Zr2Ni2Al (P4/mbm)
functional: r2SCAN
mean ε2 over 800–2500 nm (interband only, no Drude term): 40

C14H15Cl2NS (P-1)
functional: r²SCAN+rVV10 shifted to the HSE06 gap
lowest photon energy with direct absorption coefficient α_dir ≥ 1 μm⁻¹: 4.51 eV
calculated absorption onset relative to the band gap: 0.11 eV
lowest photon energy with direct absorption coefficient α_dir ≥ 10 μm⁻¹: 5.02 eV
α at 589 nm (direct transitions only): 0.00 per μm
maximum theoretical PV efficiency for a 0.5-micrometer-thick absorber (direct absorption only): 0.0 %

NaBi(CO3)2 (C2/c)
functional: r2SCAN
ΔEf: -1.58 eV per atom

Rb2NaMnO4 (P21/m)
functional: r²SCAN+U
Curie-Weiss temperature θCW: 1.5 K